Computed values

Sc2Ti2Sn2O in I4/mmm
functional: r²SCAN
lattice constant a: 4.153 Å
lattice constant c: 14.91 Å
density: 5.668 g/cm³
mean distance to the nearest neighbour: 2.410 Å
shortest distance between two atoms: 2.077 Å

Zr2PdNiCu2In2 in P-4m2, Li substituting for Cu (site 2 of 2), 1 in 8
functional: r²SCAN
lattice constant a: 4.513 Å
lattice constant c: 6.478 Å
mean distance from the doped site to its 8 nearest neighbours: 2.836 Å
change in volume per atom: 0.231 %

Ga3Al11ZnP6As9 in Cm
functional: r²SCAN
lattice constant a: 13.11 Å
lattice constant b: 11.84 Å
lattice constant c: 9.673 Å

triclinic Fe3PtNi4 in P-1, No. 2
functional: GGA-PBEsol
lattice constant a: 3.550 Å
lattice constant b: 4.386 Å
lattice constant c: 6.697 Å
density: 10.88 g/cm³
mean distance to the nearest neighbour: 2.470 Å
mean distance from Fe to its 12 nearest neighbours: 2.516 Å